## BeZn$_4$S$_5$ (11-20) surface (R3m), 3.7 Å slab
GAM results
ionization potential: 6.39 eV